HSE06 predicts that NbBO$_{4}$ in I4$_{1}$/amd (temperature: 300) has a maximum directional lattice thermal conductivity κ$_{lat}$ at T = 300 K (BTE with HSE06 force constants) of 49.69 W/mK, an average isotopically pure lattice thermal conductivity at 300 K (BTE, HSE06) of 40.79 W/mK, a 4-phonon scattering normalised by total scattering for heat-transporting modes at 300 K (phonon Boltzmann equation, HSE06 hybrid DFT) of 2.3 %, a phonon mean free path at which the normalized cumulative κ$_{L}$ reaches 0.5 (BTE with HSE06, T = 300 K) of 110.6 nm, a lattice contribution to the a-axis thermal conductivity at 300 K (HSE06 + BTE) of 36.06 W/mK and a HSE06-BTE κ$_{l}$ ∥ b at 300 K of 36.06 W/mK. HSE06 predicts that LiNiCrP$_{2}$O$_{8}$ in Cm (temperature: 300) (remark: without scattering by spins) has a maximum directional lattice thermal conductivity κ$_{lat}$ at T = 300 K (BTE with HSE06 force constants) of 9.53 W/mK, an average isotopically pure lattice thermal conductivity at 300 K (BTE, HSE06) of 8.07 W/mK, a lattice contribution to the a-axis thermal conductivity at 300 K (HSE06 + BTE) of 9.14 W/mK, a HSE06-BTE κ$_{l}$ ∥ b at 300 K of 8.91 W/mK and a lattice thermal conductivity along the c axis at 300 K (BTE, HSE06) of 5.93 W/mK. HSE06 gives CsRbGa2TaO5(AsO4) in Pm a maximum directional lattice thermal conductivity κ$_{lat}$ at T = 300 K (BTE with HSE06 force constants) of 0.98 W/mK. HSE06 gives AgNiCoO4 in Pna21 (temperature: 300) a maximum directional lattice thermal conductivity κ$_{lat}$ at T = 300 K (BTE with HSE06 force constants) of 52.18 W/mK, an average isotopically pure lattice thermal conductivity at 300 K (BTE, HSE06) of 38.98 W/mK, a 4-phonon scattering normalised by total scattering for heat-transporting modes at 300 K (phonon Boltzmann equation, HSE06 hybrid DFT) of 8.9 %, a phonon mean free path at which the normalized cumulative κ$_{L}$ reaches 0.5 (BTE with HSE06, T = 300 K) of 44.3 nm, a lattice contribution to the a-axis thermal conductivity at 300 K (HSE06 + BTE) of 52.18 W/mK and a HSE06-BTE κ$_{l}$ ∥ b at 300 K of 49.38 W/mK. HSE06 predicts that Cu3In2CmO6 in C2/m (temperature: 300, grain: 50) (remark: without scattering by spins) has a maximum directional lattice thermal conductivity κ$_{lat}$ at T = 300 K (BTE with HSE06 force constants) of 9.22 W/mK, an average isotopically pure lattice thermal conductivity at 300 K (BTE, HSE06) of 7.59 W/mK, a lattice contribution to the a-axis thermal conductivity at 300 K (HSE06 + BTE) of 7.11 W/mK, a HSE06-BTE κ$_{l}$ ∥ b at 300 K of 6.35 W/mK and a lattice thermal conductivity along the c axis at 300 K (BTE, HSE06) of 8.67 W/mK. HSE06 gives BC$_{2}$N in R3m (temperature: 300, grain: 20) a maximum directional lattice thermal conductivity κ$_{lat}$ at T = 300 K (BTE with HSE06 force constants) of 1234.39 W/mK, an average isotopically pure lattice thermal conductivity at 300 K (BTE, HSE06) of 2094.32 W/mK, a 4-phonon scattering normalised by total scattering for heat-transporting modes at 300 K (phonon Boltzmann equation, HSE06 hybrid DFT) of 0.4 %, a phonon mean free path at which the normalized cumulative κ$_{L}$ reaches 0.5 (BTE with HSE06, T = 300 K) of 597.6 nm, a lattice contribution to the a-axis thermal conductivity at 300 K (HSE06 + BTE) of 1234.39 W/mK and a HSE06-BTE κ$_{l}$ ∥ b at 300 K of 1234.39 W/mK. HSE06+D3 gives WO$_{2}$ in P6$_{3}$/mmc (temperature: 300) a maximum directional lattice thermal conductivity κ$_{lat}$ at T = 300 K (BTE with HSE06 force constants) of 309.44 W/mK, an average isotopically pure lattice thermal conductivity at 300 K (BTE, HSE06) of 225.45 W/mK, a 4-phonon scattering normalised by total scattering for heat-transporting modes at 300 K (phonon Boltzmann equation, HSE06 hybrid DFT) of 1.6 %, a phonon mean free path at which the normalized cumulative κ$_{L}$ reaches 0.5 (BTE with HSE06, T = 300 K) of 246.9 nm, a lattice contribution to the a-axis thermal conductivity at 300 K (HSE06 + BTE) of 309.44 W/mK and a HSE06-BTE κ$_{l}$ ∥ b at 300 K of 309.44 W/mK. HSE06 gives ZnGa2GeN4 in I-42m (temperature: 300, grain: 20) a maximum directional lattice thermal conductivity κ$_{lat}$ at T = 300 K (BTE with HSE06 force constants) of 92.76 W/mK, an average isotopically pure lattice thermal conductivity at 300 K (BTE, HSE06) of 100.00 W/mK, a 4-phonon scattering normalised by total scattering for heat-transporting modes at 300 K (phonon Boltzmann equation, HSE06 hybrid DFT) of 3.2 %, a phonon mean free path at which the normalized cumulative κ$_{L}$ reaches 0.5 (BTE with HSE06, T = 300 K) of 355.9 nm, a lattice contribution to the a-axis thermal conductivity at 300 K (HSE06 + BTE) of 88.69 W/mK and a HSE06-BTE κ$_{l}$ ∥ b at 300 K of 88.69 W/mK. HSE06 predicts that AlN in F$\bar{4}$3m (temperature: 300) has a maximum directional lattice thermal conductivity κ$_{lat}$ at T = 300 K (BTE with HSE06 force constants) of 313.47 W/mK, an average isotopically pure lattice thermal conductivity at 300 K (BTE, HSE06) of 313.79 W/mK, a 4-phonon scattering normalised by total scattering for heat-transporting modes at 300 K (phonon Boltzmann equation, HSE06 hybrid DFT) of 2.0 %, a phonon mean free path at which the normalized cumulative κ$_{L}$ reaches 0.5 (BTE with HSE06, T = 300 K) of 168.2 nm, a lattice contribution to the a-axis thermal conductivity at 300 K (HSE06 + BTE) of 313.47 W/mK and a HSE06-BTE κ$_{l}$ ∥ b at 300 K of 313.47 W/mK. In the lab, AlN (P63mc) shows a thermal conductivity of 250 W/(m K) (ceramic). HSE06 gives Sn$_{5}$Ge in Ccce (temperature: 300) a maximum directional lattice thermal conductivity κ$_{lat}$ at T = 300 K (BTE with HSE06 force constants) of 10.84 W/mK, an average isotopically pure lattice thermal conductivity at 300 K (BTE, HSE06) of 10.32 W/mK, a 4-phonon scattering normalised by total scattering for heat-transporting modes at 300 K (phonon Boltzmann equation, HSE06 hybrid DFT) of 11.8 %, a phonon mean free path at which the normalized cumulative κ$_{L}$ reaches 0.5 (BTE with HSE06, T = 300 K) of 515.9 nm, a lattice contribution to the a-axis thermal conductivity at 300 K (HSE06 + BTE) of 10.84 W/mK and a HSE06-BTE κ$_{l}$ ∥ b at 300 K of 10.81 W/mK. HSE06 predicts that Mg$_{4}$LuKS$_{6}$ in R$\bar{3}$m (temperature: 300) has a maximum directional lattice thermal conductivity κ$_{lat}$ at T = 300 K (BTE with HSE06 force constants) of 10.57 W/mK, an average isotopically pure lattice thermal conductivity at 300 K (BTE, HSE06) of 7.90 W/mK, a 4-phonon scattering normalised by total scattering for heat-transporting modes at 300 K (phonon Boltzmann equation, HSE06 hybrid DFT) of 11.7 %, a phonon mean free path at which the normalized cumulative κ$_{L}$ reaches 0.5 (BTE with HSE06, T = 300 K) of 25.5 nm, a lattice contribution to the a-axis thermal conductivity at 300 K (HSE06 + BTE) of 10.57 W/mK and a HSE06-BTE κ$_{l}$ ∥ b at 300 K of 10.57 W/mK. HSE06 gives TiAg$_{2}$O$_{3}$ in P6$_{3}$cm (temperature: 300) a maximum directional lattice thermal conductivity κ$_{lat}$ at T = 300 K (BTE with HSE06 force constants) of 2.24 W/mK, an average isotopically pure lattice thermal conductivity at 300 K (BTE, HSE06) of 2.06 W/mK, a 4-phonon scattering normalised by total scattering for heat-transporting modes at 300 K (phonon Boltzmann equation, HSE06 hybrid DFT) of 14.4 %, a phonon mean free path at which the normalized cumulative κ$_{L}$ reaches 0.5 (BTE with HSE06, T = 300 K) of 3.5 nm, a lattice contribution to the a-axis thermal conductivity at 300 K (HSE06 + BTE) of 1.95 W/mK and a HSE06-BTE κ$_{l}$ ∥ b at 300 K of 1.95 W/mK. HSE06 predicts that BeHgSe$_{2}$ in I$\bar{4}$2d (temperature: 300) has a maximum directional lattice thermal conductivity κ$_{lat}$ at T = 300 K (BTE with HSE06 force constants) of 2.17 W/mK, an average isotopically pure lattice thermal conductivity at 300 K (BTE, HSE06) of 2.11 W/mK, a 4-phonon scattering normalised by total scattering for heat-transporting modes at 300 K (phonon Boltzmann equation, HSE06 hybrid DFT) of 22.3 %, a phonon mean free path at which the normalized cumulative κ$_{L}$ reaches 0.5 (BTE with HSE06, T = 300 K) of 106.8 nm, a lattice contribution to the a-axis thermal conductivity at 300 K (HSE06 + BTE) of 2.17 W/mK and a HSE06-BTE κ$_{l}$ ∥ b at 300 K of 2.17 W/mK. HSE06+D3 predicts that SnF$_{4}$ in I4/mmm (temperature: 300) has a maximum directional lattice thermal conductivity κ$_{lat}$ at T = 300 K (BTE with HSE06 force constants) of 9.00 W/mK, an average isotopically pure lattice thermal conductivity at 300 K (BTE, HSE06) of 6.61 W/mK, a 4-phonon scattering normalised by total scattering for heat-transporting modes at 300 K (phonon Boltzmann equation, HSE06 hybrid DFT) of 16.6 %, a phonon mean free path at which the normalized cumulative κ$_{L}$ reaches 0.5 (BTE with HSE06, T = 300 K) of 16.5 nm, a lattice contribution to the a-axis thermal conductivity at 300 K (HSE06 + BTE) of 9.00 W/mK and a HSE06-BTE κ$_{l}$ ∥ b at 300 K of 9.00 W/mK. HSE06 predicts that CuRbTeSe$_{3}$ in P2$_{1}$2$_{1}$2$_{1}$ (temperature: 300) has a maximum directional lattice thermal conductivity κ$_{lat}$ at T = 300 K (BTE with HSE06 force constants) of 0.62 W/mK, an average isotopically pure lattice thermal conductivity at 300 K (BTE, HSE06) of 0.35 W/mK, a 4-phonon scattering normalised by total scattering for heat-transporting modes at 300 K (phonon Boltzmann equation, HSE06 hybrid DFT) of 12.9 %, a phonon mean free path at which the normalized cumulative κ$_{L}$ reaches 0.5 (BTE with HSE06, T = 300 K) of 6.2 nm, a lattice contribution to the a-axis thermal conductivity at 300 K (HSE06 + BTE) of 0.62 W/mK and a HSE06-BTE κ$_{l}$ ∥ b at 300 K of 0.27 W/mK. HSE06 predicts that Zn$_{8}$TeSe$_{7}$ in F$\bar{4}$3m has a maximum directional lattice thermal conductivity κ$_{lat}$ at T = 300 K (BTE with HSE06 force constants) of 12.72 W/mK and a relative increase in HSE06 κ$_{ph}$ at T = 300 K with all elements monoisotopic of 4.6 %. HSE06 gives VNi$_{4}$O$_{5}$ in I4/m (temperature: 300) (remark: without scattering by spins) a maximum directional lattice thermal conductivity κ$_{lat}$ at T = 300 K (BTE with HSE06 force constants) of 21.15 W/mK, an average isotopically pure lattice thermal conductivity at 300 K (BTE, HSE06) of 21.45 W/mK, a lattice contribution to the a-axis thermal conductivity at 300 K (HSE06 + BTE) of 20.99 W/mK, a HSE06-BTE κ$_{l}$ ∥ b at 300 K of 20.99 W/mK and a lattice thermal conductivity along the c axis at 300 K (BTE, HSE06) of 21.15 W/mK. HSE06 predicts that SnAu$_{2}$ZnS$_{4}$ in C2/m (temperature: 300) has a maximum directional lattice thermal conductivity κ$_{lat}$ at T = 300 K (BTE with HSE06 force constants) of 5.14 W/mK, an average isotopically pure lattice thermal conductivity at 300 K (BTE, HSE06) of 3.04 W/mK, a 4-phonon scattering normalised by total scattering for heat-transporting modes at 300 K (phonon Boltzmann equation, HSE06 hybrid DFT) of 21.3 %, a phonon mean free path at which the normalized cumulative κ$_{L}$ reaches 0.5 (BTE with HSE06, T = 300 K) of 56.1 nm, a lattice contribution to the a-axis thermal conductivity at 300 K (HSE06 + BTE) of 5.09 W/mK and a HSE06-BTE κ$_{l}$ ∥ b at 300 K of 2.16 W/mK. HSE06+D3 predicts that V$_{2}$O$_{5}$ in Pnma (temperature: 300) has a maximum directional lattice thermal conductivity κ$_{lat}$ at T = 300 K (BTE with HSE06 force constants) of 8.39 W/mK, an average isotopically pure lattice thermal conductivity at 300 K (BTE, HSE06) of 4.38 W/mK, a 4-phonon scattering normalised by total scattering for heat-transporting modes at 300 K (phonon Boltzmann equation, HSE06 hybrid DFT) of 17.4 %, a phonon mean free path at which the normalized cumulative κ$_{L}$ reaches 0.5 (BTE with HSE06, T = 300 K) of 10.3 nm, a lattice contribution to the a-axis thermal conductivity at 300 K (HSE06 + BTE) of 3.25 W/mK and a HSE06-BTE κ$_{l}$ ∥ b at 300 K of 8.39 W/mK. Measurements on V2O5 (Pmmn) find a thermal conductivity of 4.4 W/(m K) (298 K). HSE06 predicts that CuYO$_{3}$ in Pnma (temperature: 300) has a maximum directional lattice thermal conductivity κ$_{lat}$ at T = 300 K (BTE with HSE06 force constants) of 12.74 W/mK, an average isotopically pure lattice thermal conductivity at 300 K (BTE, HSE06) of 8.58 W/mK, a 4-phonon scattering normalised by total scattering for heat-transporting modes at 300 K (phonon Boltzmann equation, HSE06 hybrid DFT) of 4.6 %, a phonon mean free path at which the normalized cumulative κ$_{L}$ reaches 0.5 (BTE with HSE06, T = 300 K) of 25.2 nm, a lattice contribution to the a-axis thermal conductivity at 300 K (HSE06 + BTE) of 5.23 W/mK and a HSE06-BTE κ$_{l}$ ∥ b at 300 K of 12.74 W/mK. HSE06 predicts that α-V$_{2}$Zn$_{3}$O$_{8}$ (temperature: 300) has a maximum directional lattice thermal conductivity κ$_{lat}$ at T = 300 K (BTE with HSE06 force constants) of 2.97 W/mK, an average isotopically pure lattice thermal conductivity at 300 K (BTE, HSE06) of 2.52 W/mK, a 4-phonon scattering normalised by total scattering for heat-transporting modes at 300 K (phonon Boltzmann equation, HSE06 hybrid DFT) of 11.9 %, a phonon mean free path at which the normalized cumulative κ$_{L}$ reaches 0.5 (BTE with HSE06, T = 300 K) of 23.0 nm, a lattice contribution to the a-axis thermal conductivity at 300 K (HSE06 + BTE) of 2.11 W/mK and a HSE06-BTE κ$_{l}$ ∥ b at 300 K of 2.47 W/mK. HSE06 gives SrRaGe in Pnma (temperature: 300) (remark: k-mesh untested) a maximum directional lattice thermal conductivity κ$_{lat}$ at T = 300 K (BTE with HSE06 force constants) of 0.92 W/mK, an average isotopically pure lattice thermal conductivity at 300 K (BTE, HSE06) of 0.83 W/mK, a lattice contribution to the a-axis thermal conductivity at 300 K (HSE06 + BTE) of 0.71 W/mK, a HSE06-BTE κ$_{l}$ ∥ b at 300 K of 0.92 W/mK and a lattice thermal conductivity along the c axis at 300 K (BTE, HSE06) of 0.84 W/mK. HSE06 predicts that Zr$_{3}$HfO$_{8}$ in P1 has a maximum directional lattice thermal conductivity κ$_{lat}$ at T = 300 K (BTE with HSE06 force constants) of 8.84 W/mK. HSE06 predicts that SnCoFeTa$_{2}$Sb in R3m (temperature: 300) has a maximum directional lattice thermal conductivity κ$_{lat}$ at T = 300 K (BTE with HSE06 force constants) of 24.29 W/mK, an average isotopically pure lattice thermal conductivity at 300 K (BTE, HSE06) of 24.58 W/mK, a 4-phonon scattering normalised by total scattering for heat-transporting modes at 300 K (phonon Boltzmann equation, HSE06 hybrid DFT) of 2.9 %, a phonon mean free path at which the normalized cumulative κ$_{L}$ reaches 0.5 (BTE with HSE06, T = 300 K) of 64.7 nm, a lattice contribution to the a-axis thermal conductivity at 300 K (HSE06 + BTE) of 24.29 W/mK and a HSE06-BTE κ$_{l}$ ∥ b at 300 K of 24.29 W/mK. HSE06 predicts that Ta$_{2}$Zr$_{2}$HfO$_{11}$ in C2 (temperature: 300) has a maximum directional lattice thermal conductivity κ$_{lat}$ at T = 300 K (BTE with HSE06 force constants) of 11.47 W/mK, an average isotopically pure lattice thermal conductivity at 300 K (BTE, HSE06) of 8.42 W/mK, a 4-phonon scattering normalised by total scattering for heat-transporting modes at 300 K (phonon Boltzmann equation, HSE06 hybrid DFT) of 9.2 %, a phonon mean free path at which the normalized cumulative κ$_{L}$ reaches 0.5 (BTE with HSE06, T = 300 K) of 21.7 nm, a lattice contribution to the a-axis thermal conductivity at 300 K (HSE06 + BTE) of 11.11 W/mK and a HSE06-BTE κ$_{l}$ ∥ b at 300 K of 11.47 W/mK. HSE06 predicts that Mo$_{3}$W$_{3}$Mg$_{4}$O$_{16}$ in P3m1 (temperature: 300) has a maximum directional lattice thermal conductivity κ$_{lat}$ at T = 300 K (BTE with HSE06 force constants) of 20.35 W/mK, an average isotopically pure lattice thermal conductivity at 300 K (BTE, HSE06) of 16.75 W/mK, a 4-phonon scattering normalised by total scattering for heat-transporting modes at 300 K (phonon Boltzmann equation, HSE06 hybrid DFT) of 1.6 %, a phonon mean free path at which the normalized cumulative κ$_{L}$ reaches 0.5 (BTE with HSE06, T = 300 K) of 80.0 nm, a lattice contribution to the a-axis thermal conductivity at 300 K (HSE06 + BTE) of 20.35 W/mK and a HSE06-BTE κ$_{l}$ ∥ b at 300 K of 20.35 W/mK. HSE06 predicts that AlNaSi$_{3}$As$_{2}$ in R3m (temperature: 300) has a maximum directional lattice thermal conductivity κ$_{lat}$ at T = 300 K (BTE with HSE06 force constants) of 15.88 W/mK, an average isotopically pure lattice thermal conductivity at 300 K (BTE, HSE06) of 11.28 W/mK, a 4-phonon scattering normalised by total scattering for heat-transporting modes at 300 K (phonon Boltzmann equation, HSE06 hybrid DFT) of 19.8 %, a phonon mean free path at which the normalized cumulative κ$_{L}$ reaches 0.5 (BTE with HSE06, T = 300 K) of 43.0 nm, a lattice contribution to the a-axis thermal conductivity at 300 K (HSE06 + BTE) of 15.88 W/mK and a HSE06-BTE κ$_{l}$ ∥ b at 300 K of 15.88 W/mK. HSE06 gives AlKO$_{2}$ in Pna2$_{1}$ (temperature: 300) a maximum directional lattice thermal conductivity κ$_{lat}$ at T = 300 K (BTE with HSE06 force constants) of 2.71 W/mK, an average isotopically pure lattice thermal conductivity at 300 K (BTE, HSE06) of 2.56 W/mK, a 4-phonon scattering normalised by total scattering for heat-transporting modes at 300 K (phonon Boltzmann equation, HSE06 hybrid DFT) of 19.0 %, a phonon mean free path at which the normalized cumulative κ$_{L}$ reaches 0.5 (BTE with HSE06, T = 300 K) of 2.2 nm, a lattice contribution to the a-axis thermal conductivity at 300 K (HSE06 + BTE) of 2.34 W/mK and a HSE06-BTE κ$_{l}$ ∥ b at 300 K of 2.71 W/mK. HSE06 predicts that delafossite CuAlO2 in R-3m (temperature: 300) has a maximum directional lattice thermal conductivity κ$_{lat}$ at T = 300 K (BTE with HSE06 force constants) of 76.83 W/mK, an average isotopically pure lattice thermal conductivity at 300 K (BTE, HSE06) of 62.25 W/mK, a 4-phonon scattering normalised by total scattering for heat-transporting modes at 300 K (phonon Boltzmann equation, HSE06 hybrid DFT) of 8.8 %, a phonon mean free path at which the normalized cumulative κ$_{L}$ reaches 0.5 (BTE with HSE06, T = 300 K) of 90.4 nm, a lattice contribution to the a-axis thermal conductivity at 300 K (HSE06 + BTE) of 53.29 W/mK and a HSE06-BTE κ$_{l}$ ∥ b at 300 K of 53.29 W/mK. In experiments on it, the thermal conductivity is 3.5 W/(m K) (delafossite, 298 K). HSE06 predicts that Na2InHf2O2N3 in R-3m (temperature: 300) has a maximum directional lattice thermal conductivity κ$_{lat}$ at T = 300 K (BTE with HSE06 force constants) of 16.39 W/mK, an average isotopically pure lattice thermal conductivity at 300 K (BTE, HSE06) of 11.90 W/mK, a 4-phonon scattering normalised by total scattering for heat-transporting modes at 300 K (phonon Boltzmann equation, HSE06 hybrid DFT) of 8.6 %, a phonon mean free path at which the normalized cumulative κ$_{L}$ reaches 0.5 (BTE with HSE06, T = 300 K) of 23.0 nm, a lattice contribution to the a-axis thermal conductivity at 300 K (HSE06 + BTE) of 16.39 W/mK and a HSE06-BTE κ$_{l}$ ∥ b at 300 K of 16.39 W/mK. HSE06 gives ThCuTlTe$_{3}$ in Pnma (temperature: 300) a maximum directional lattice thermal conductivity κ$_{lat}$ at T = 300 K (BTE with HSE06 force constants) of 0.64 W/mK, an average isotopically pure lattice thermal conductivity at 300 K (BTE, HSE06) of 0.56 W/mK, a 4-phonon scattering normalised by total scattering for heat-transporting modes at 300 K (phonon Boltzmann equation, HSE06 hybrid DFT) of 11.3 %, a phonon mean free path at which the normalized cumulative κ$_{L}$ reaches 0.5 (BTE with HSE06, T = 300 K) of 19.2 nm, a lattice contribution to the a-axis thermal conductivity at 300 K (HSE06 + BTE) of 0.51 W/mK and a HSE06-BTE κ$_{l}$ ∥ b at 300 K of 0.64 W/mK. HSE06 gives Al$_{3}$ScN$_{4}$ in P3m1 (temperature: 300, grain: 20) a maximum directional lattice thermal conductivity κ$_{lat}$ at T = 300 K (BTE with HSE06 force constants) of 96.15 W/mK, an average isotopically pure lattice thermal conductivity at 300 K (BTE, HSE06) of 79.46 W/mK, a 4-phonon scattering normalised by total scattering for heat-transporting modes at 300 K (phonon Boltzmann equation, HSE06 hybrid DFT) of 3.0 %, a phonon mean free path at which the normalized cumulative κ$_{L}$ reaches 0.5 (BTE with HSE06, T = 300 K) of 67.1 nm, a lattice contribution to the a-axis thermal conductivity at 300 K (HSE06 + BTE) of 96.15 W/mK and a HSE06-BTE κ$_{l}$ ∥ b at 300 K of 96.15 W/mK.